Computed values

rock salt indium(III) arsenide (Fm-3m, cubic), (001) in-plane biaxial strain of +2% / LDA / electronic DOS in a window of about ±0.2 eV centered on the Fermi energy 0.612 states/eV per atom / mean carrier speed at the Fermi energy 8.164 10⁵ m/s
WPdCu (Cmcm, orthorhombic) / PBEsol / theoretical energy band gap 0.00 eV
D022 NbPd3 (I4/mmm) / OFR2 / theoretical energy band gap 0.00 eV
RhPt2Sn (P4/mmm, tetragonal), +2.4% uniaxial deformation along [110], cell otherwise fixed / r2SCAN / average nearest-neighbour interatomic distance 2.793 Å / shortest center-to-vertex distance in the Pt coordination polyhedron 2.793 Å / longest center-to-vertex distance in the Pt coordination polyhedron 2.860 Å
SrMg2Zn2 (I4/mmm, tetragonal) / PBEsol / bulk resistivity × MFP, c direction 10.62 10⁻¹⁶ Ω m²
CdSnSe2 (P4/mmm, tetragonal) / r2SCAN / atomic volume 25.0 Å³/atom
tripotassium phosphide (K3P) (P63/mmc, hexagonal), (0001) in-plane biaxial strain of +3.6% / HSE06 / theoretical energy band gap 0.71 eV
Cd5Se4Te (R3m) / r²SCAN+D3(BJ) (remark: doubtful: it includes the strain energy of another functional's geometry) / formation energy from the elements -0.67 eV/atom